DFT results

SCAN predicts that In substituting for Sn (In_Sn) in Se6SnTiZr (P3m1) (on 1 of 4 sublattice sites) has a computed HOMO-LUMO energy gap ΔEHL of 0.000 eV.

HSE06 predicts that a neutral Al-site vacancy (V_Al) (site 2 of 2) in AlGaIn2P4 (Pm) (supercell of 32 atoms) has a computed HOMO-LUMO energy gap ΔEHL of 0.000 eV.

PBE0-1/3 predicts that Mo substituting for Zn (Mo_Zn) in stannite-type Cu2SiTe4Zn (on 1 of 4 sublattice sites) (remark: doubtful: the moment doesn't fit the electron count, so bands are partly filled on this k-mesh) has a computed HOMO-LUMO energy gap ΔEHL of 0.000 eV, a net spin magnetisation per cell of 2.25 μ_B and a maximum local spin moment of 1.979 μ_B.

LDA gives Se substituting for P (Se_P) (next to 2 Ga and 2 In) in As3Ga2In3P2 (Cm) (on 1 of 6 sublattice sites) a computed HOMO-LUMO energy gap ΔEHL of 0.000 eV.

DD-r²SCANH predicts that Y substituting for Sc (Y_Sc) in BiO4Sc (Cmmm) (on 1 of 4 sublattice sites) has a computed HOMO-LUMO energy gap ΔEHL of 2.195 eV.

TASK gives Hg2SeTe2Zn (P3m1) a computed HOMO-LUMO energy gap ΔEHL of 0.154 eV.

HSE06 predicts that Br substituting for Te (Br_Te) (4-fold site) in K2Te5 (C2/m) (on 1 of 20 sublattice sites) has a computed HOMO-LUMO energy gap ΔEHL of 0.000 eV.

r²SCAN+D3(BJ)-ATM gives As substituting for O (site 2 of 2) in Ag4TeO4S (P213) (1 in 16) a computed HOMO-LUMO energy gap ΔEHL of 0.000 eV.

LDA predicts that Pb4Sn3S5Se2 (Cm) has a computed HOMO-LUMO energy gap ΔEHL of 0.137 eV.

HSE06 predicts that La4P3Sb (Pmmm) has a computed HOMO-LUMO energy gap ΔEHL of 0.037 eV.

HSE06 predicts that a neutral P-site vacancy (V_P) (site 4 of 6) in AlGaIn4P6 (P3m1) (supercell of 48 atoms) has a computed HOMO-LUMO energy gap ΔEHL of 0.000 eV.

CAM-B3LYP predicts that Eu substituting for Ba (Eu_Ba) in Ba4Bi3KO (Fmmm) (on 1 of 16 sublattice sites) has a computed HOMO-LUMO energy gap ΔEHL of 3.758 eV, a net spin magnetisation per cell of 7 μ_B and a maximum local spin moment of 6.819 μ_B.